Computed values

6-layer AbACaCAbABcBCaCAbA WS$_{2}$, atomic planes listed from the bottom, A/B/C for anions and a/b/c for cations / DFT (LDA) (remark: not checked against measurements) / van der Waals gap between the facing atomic planes of layers 1 and 2 from the bottom 2.936 angstrom / van der Waals gap between the facing atomic planes of layers 2 and 3 from the bottom 2.942 angstrom / van der Waals gap between the facing atomic planes of layers 3 and 4 from the bottom 2.942 angstrom / van der Waals gap between the facing atomic planes of layers 4 and 5 from the bottom 2.940 angstrom / van der Waals gap between the facing atomic planes of layers 5 and 6 from the bottom 2.934 angstrom